Computed values

| Compound | Functional | Remark | Energy difference between the ground state and the next level [meV] |
|---|---|---|---|
| InP containing 5×10¹³ Mg atoms/cm³ and strained by +0.6% | VASP (r2SCAN) | the next with an even envelope | 23.6 |
| Si with 4×10¹⁴ cm⁻³ As at +0.45% strain | VASP (r2SCAN) | the next with an even envelope | 4.67 |
| Zn-doped GaP (1×10¹⁷ cm⁻³) under +0.32% strain | VASP (r2SCAN) | the next with an even envelope | 18.1 |
| GaP containing 8×10¹⁶ carbon atoms/cm³ at a strain of +0.5% | VASP (PBEsol) | the next with an even envelope | 26.2 |
| silicon doped with 3×10¹³ cm⁻³ of gallium at a strain of +0.3% | VASP (r2SCAN) | the next with an even envelope | 22.0 |
| silicon doped with 1×10¹³ cm⁻³ of aluminum at a strain of +0.6% | VASP (r2SCAN) | the next with an even envelope | 28.9 |
| GaAs containing 1×10¹³ Si atoms/cm³ and strained by +0.35% | VASP (r2SCAN) | the next with an even envelope | 14.2 |
| Bi-doped Si (5×10¹⁶ cm⁻³) under a strain of −0.2% | VASP (r2SCAN) | the next with an even envelope | 20.8 |
| InP with 2×10¹³ cm⁻³ Be at +0.315% strain | VASP (r2SCAN) | the next with an even envelope | 14.3 |
| InP containing 1×10¹⁶ cadmium atoms/cm³ at a strain of +0.52% | VASP (r2SCAN) | the next with an even envelope | 24.4 |
| GaP containing 3×10¹⁶ cadmium atoms/cm³ at a strain of +0.6% | effective-mass theory with HSE06 parameters and dopant level | the next with an even envelope | 35.1 |
| GaP containing 5×10¹⁶ magnesium atoms/cm³ at a strain of +0.28% | effective-mass theory with HSE06 parameters and dopant level | the next with an even envelope | 15.8 |
| GaAs containing 6×10¹⁵ germanium atoms per cm³ and subjected to +0.45% strain | VASP (PBEsol) | the next with an even envelope | 14.8 |
| SiC containing 3×10¹³ N atoms/cm³ and strained by +0.15% | effective-mass theory with HSE06 parameters and dopant level | the next with an even envelope | 23.1 |
| Si with 9×10¹⁴ cm⁻³ B at +0.6% strain | VASP (PBEsol) | the next with an even envelope | 24.9 |
| GaP containing 1×10¹⁵ beryllium atoms per cm³ and subjected to +0.39% strain | VASP (r2SCAN) | the next with an even envelope | 22.4 |